| crystal | space group | functional | result |
|---|---|---|---|
| monoclinic Cl4I2TcTl2 | C2/m | r2SCAN+rVV10 | shortest Tc–Cl distance 2.36 angstrom; shortest Tc–I distance 2.73 angstrom; shortest Tl–Cl distance 3.32 angstrom |
| orthorhombic Ge4Pd4Sc2Zr | Immm | r2SCAN | shortest Pd–Ge distance 2.46 angstrom; shortest Zr–Ge distance 2.92 angstrom; shortest Sc–Ge distance 2.93 angstrom |
| Cr2Se3 | C2/m | r2SCAN | shortest Cr–Se distance 2.46 angstrom |
| rhombohedral Cl6InLi2Na | R3 | r2SCAN | shortest Li–Cl distance 2.47 angstrom; shortest In–Cl distance 2.52 angstrom; shortest Na–Cl distance 2.70 angstrom |
| La2Rh3Al5 | Ibam | r2SCAN | shortest Rh–Al distance 2.49 angstrom; shortest La–Al distance 3.15 angstrom |
| orthorhombic CaGaZn2 | Amm2 | r2SCAN | closest Zn–Zn contact distance 2.53 angstrom; closest Ga–Ga contact distance 2.60 angstrom; shortest Ca–Zn distance 3.02 angstrom |
| rhombohedral AuSb2Tl5 | R-3m | r2SCAN+rVV10 | shortest Au–Sb distance 2.67 angstrom; shortest Tl–Sb distance 3.18 angstrom; shortest Au–Tl distance 3.29 angstrom; closest Tl–Tl contact distance 3.49 angstrom |
| monoclinic C5H6N2O3 | P21/c | r2SCAN+rVV10 | shortest H–O distance 0.98 angstrom; shortest H–N distance 1.05 angstrom; shortest C–H distance 1.08 angstrom; shortest C–O distance 1.21 angstrom; shortest C–N distance 1.32 angstrom; closest N–N contact distance 1.32 angstrom |